Task: estimate the HSE06 ΔSCF on r2SCAN+rVV10 geometries result for a C atom (bonded to 3 H and C; one of 8 alike) of intact adsorbed Ti(OiPr)4 on clean α-Al2O3(0001) slab (coverage = 0.73/nm2) (remark: not checked against measurements).
Answer: core-level C 1s binding-energy shift (relative to C bonded to 3 H and C in gaseous Ti(OiPr)4) -0.15 eV

Task: estimate the a collision-limit estimate on PBE0-D3(BJ) with Lindemann falloff result for the gas-phase reaction CH3NCNCH3 → CH3NCN + CH3 (remark: not checked against measurements).
Answer: log10 of an upper bound on the rate constant in s⁻¹ at 300 °C, in 100 Pa of N2 -8.3

Q: What does PBEsol ΔSCF on r2SCAN+rVV10 geometries give for a surface Hf atom (bonded to 7 O, and to F of the adsorbate; 1.9 Å below the adsorbate-free surface's top heavy atom) beside intact adsorbed MoF6 on hydroxyl-covered monoclinic HfO2(-111) with OH densities of 2.3 nm⁻² (terminal) and 2.3 nm⁻² (bridging) (coverage = 0.76/nm2) (remark: its lab check passed, but had no case like this; partly dissociated, with a bond stretched by over 18%; its calibration, in a metal, may not carry over; less sure for a transition metal in a compound)?
A: The Hf 4f7/2 core-level binding energy (CLBE, from the surface's pre-adsorption vacuum level, aligned to one measured peak) is 21.35 eV.

Q: What does B2GP-PLYP-D3(BJ)//ωB97X-D3(BJ) give for gaseous Htfac (name: trifluoroacetylacetone (enol)) (remark: not checked against measurements)?
A: The AIE (cation rearranges) is 9.43 eV, the VEA is 0.15 eV and the VDE of the anion is 1.10 eV.

Q: What does RPBE//rev-vdW-DF2 give for the reaction 45/13 Al3Ta(s) + Al(CH3CH(CH2)CH3)3(g) → 37/13 Al4C3(s) + 45/13 TaC(s) + 27/2 H2(g) (remark: this method missed its lab check, putting depositions too far uphill)?
A: The electronic reaction energy ΔE_r is 4.49 eV, the ΔG at 200 °C with each gas at 1 bar is -5.20 eV, the ΔG at 300 °C with each gas at 1 bar is -6.59 eV and the ΔG at 400 °C with each gas at 1 bar is -8.01 eV.

Q: What does TASK give for silicon dangling bond with two Si neighbors and one O neighbor, near the interface of a ZrO2/SiO2 bilayer on Si(001) (depth 0.6 Å in the Si, upper (001) face against SiO2, interface 1) (remark: one site in one model; shallow levels aren't counted)?
A: The stable charge state at the Si VBM is 1 e and the most stable charge state for a Fermi level at the Si conduction-band edge is 0.00 e.

Q: What does HSE06+D3(BJ)//r2SCAN+rVV10 give for Al/InP(110) (single adatom, bare surface) (adsorbed without reacting with the surface) (remark: the same calculation in r2SCAN+rVV10 missed its lab check; may include a change of the surface itself)?
A: The energy gain on adsorption of an isolated atom, E(slab) + E(free atom) − E(adatom/slab) is 2.53 eV.

Q: What does r2SCAN+rVV10 give for NEt3 adsorbed on bare Cu(111) (1.14 intact molecules per nm²)?
A: The surface deformation energy is 0.01 eV, the adsorbate distortion energy is 0.12 eV, the adsorbate-surface interaction energy relative to the deformed fragments is -1.12 eV and the ΔE_c,nl on adsorption (nonlocal dispersion term) is -0.58 eV.